First-principles data

monoclinic (P21/c) Hf0.5Zr0.5O2 with Mg on 9.38% of the cation sites and compensating vacancies on 4.69% of the O sites, stress-free, one quasi-random Zr15Hf14Mg3O61 cell by r²SCAN+rVV10 -> mean Born charge of magnesium 2.24 e, mean Born charge of hafnium 5.04 e, mean Born charge of zirconium 5.15 e, mean Born charge of oxygen -2.53 e
tetragonal (P42/nmc) Hf0.5Zr0.5O2:Mg with Mg at a cation-site fraction of 6.25% and compensating V_O at an O-site fraction of 3.12%, epitaxially strained to the (111) plane of the polar phase at 0% biaxial strain, in its own lowest-energy orientation, single Hf15Zr15Mg2O62 SQS by r²SCAN+rVV10 (remark: the tetragonal cell is distorted, and is tetragonal only on average) -> mean Born charge of magnesium 2.23 e, mean Born charge of hafnium 5.19 e, mean Born charge of zirconium 5.32 e, mean Born charge of oxygen -2.61 e